{"compound": "quartz (SiO2)", "space_group": "P3221, #154", "system": "K interstitial defect paired with C on the O site, charge state -1", "method": "DFT-r2SCAN", "Bader charge on a single O atom at 1.5 Å from the defect centre [e]": -1.63, "Bader charge on a single Si atom at 1.6 Å from the defect centre [e]": 3.08, "mean Bader charge per atom for 2 O atoms lying 1.9 Å from the defect center [e]": -1.62, "Bader charge on a single O atom at 2.5 Å from the defect centre [e]": -1.59, "Bader charge on a single Si atom at 3.5 Å from the defect centre [e]": 3.18, "Bader charge on a single O atom at 3.6 Å from the defect centre [e]": -1.62}
{"compound": "beta-Ga2O3", "space_group": "C2/m, #12", "system": "Li interstitial defect paired with In on the Ga site, net charge +1, at the Ga lattice position having 6 O atoms 1.94 to 2.07 Å away", "method": "DFT-r2SCAN", "Bader charge on a single O atom at 0.6 Å from the defect centre [e]": -1.33, "Bader charge on a single Ga atom at 2.0 Å from the defect centre [e]": 1.97, "Bader charge on a single Ga atom at 2.4 Å from the defect centre [e]": 1.90, "mean Bader charge per atom for 2 O atoms lying 2.4 Å from the defect center [e]": -1.31, "Bader charge on a single O atom at 2.6 Å from the defect centre [e]": -1.30, "Bader charge on a single O atom at 3.0 Å from the defect centre [e]": -1.33}
{"compound": "HfO2(-111) (monoclinic, hydroxylated, 2.3 terminal OH nm⁻² + 2.3 bridging OH nm⁻²)", "system": "surface O atom (bonded to 3 Hf, and to Ta of the adsorbate; 1.3 Å below the adsorbate-free surface's top heavy atom) beside the adsorbed product of the step O-H* + Ta(NtBu)(NEt2)3 → O-Ta(NtBu)(NEt2)2* + HNEt2, coverage = 0.76/nm2", "method": "r2SCAN on r2SCAN+rVV10 geometries", "remark": "the product may have lower forms", "initial-state Bader charge of O (no core hole) [e]": -1.35, "Bader charge of O with the core hole (hole charge included) [e]": -0.84}
{"compound": "monoclinic ZrO2", "space_group": "P21/c", "system": "Ta on Zr's site next to interstitial O, charge -1", "method": "DFT-r2SCAN", "mean Bader charge per atom for 2 O atoms lying 4.1 Å from the defect center [e]": -1.35, "Bader charge on a single O atom at 4.5 Å from the defect centre [e]": -1.35, "Bader charge on a single O atom at 4.9 Å from the defect centre [e]": -1.36, "Bader charge on a single O atom at 5.1 Å from the defect centre [e]": -1.36}
{"compound": "bare α-Al2O3(0001)", "system": "surface O atom (bonded to 3 Al, and to Al of the adsorbate; 0.2 Å below the adsorbate-free surface's top heavy atom; one of 3 alike) beside intact adsorbed AlMeCl2, coverage 0.73 per nm²", "method": "r2SCAN on r2SCAN+rVV10 geometries", "initial-state Bader charge of O (no core hole) [e]": -1.69, "Bader charge of O with the core hole (hole charge included) [e]": -0.98}
{"compound": "La2O3(0001) (hexagonal phase, clean surface)", "system": "surface O atom (bonded to H and 3 La; donating an H bond to Cl; 0.4 Å above the adsorbate-free surface's top heavy atom) beside reacted HCl (split into Cl (on La) and H (on O)), coverage = 0.83/nm2", "method": "r2SCAN on r2SCAN+rVV10 geometries", "remark": "other products may be lower", "initial-state Bader charge of O (no core hole) [e]": -1.40}